Computed values

bare Cu(110), surface Cu atom (bonded to 7 Cu, and to Cl of the adsorbate; 0.1 Å above the adsorbate-free surface's top heavy atom; one of 4 alike) beside the adsorbed product of the step MoCl5 → MoCl4* + Cl*, coverage 0.93 per nm² by r2SCAN+rVV10 (remark: the product may have lower forms) → minimum bond distance r_min(Cu–Cu) 2.48 Å, longest Cu-Cu bond distance 2.55 Å, Cu–Cl bond length to the adsorbate 2.45 Å